Calculated properties

PBE gives Sr2NbZrO6 (P4/mmm) a formation enthalpy of -3.0 eV/atom.
MACE-MPA-0+D3(BJ) (machine-learned potential) gives wurtzite AlP (P63mc) a wavenumber of the lowest-lying optical phonon at the Brillouin zone centre (negative if imaginary) of 103.6 cm-1.
PBE predicts that tetragonal ZrVN₂ (P4/mmm) has a DOS within ~0.2 eV of E_F of 0.707 states/eV per atom and a mean carrier speed at the Fermi energy of 3.863 10⁵ m/s.
PBE0@PBE predicts that an atomically thin sheet of ordered In₀.₅Ga₀.₅Te (remark: doubtful) has an E_vac − E_CBM of 3.4 eV.
PBE gives tetragonal ZrW₂N₃ (I4/mmm) a V/N of 11 Å³ per atom.
r²SCAN predicts that manganite (HMnO₂) (at 8 gigapascals) (remark: doubtful) has a m_h* (harmonic average over directions) of 2.165 m_e.
GW (G₀W₀@PBE) predicts that tetragonal perovskite barium titanate has a calculated E_g of 3.3 eV. When it is measured, the band gap is 3.3 eV (n-type).
GLLB-SC gives rhombohedral In₂AlGaO₆ (R3̄) (at 15 gigapascals) an electron band mass of 0.31 m_e.